| crystal | system | method | N(E) within ~0.2 eV of EF [states/eV per atom] |
|---|---|---|---|
| LiZn | (111) surface slab, thickness t ≈ 11 Å | GGA-PBE | 0.371 |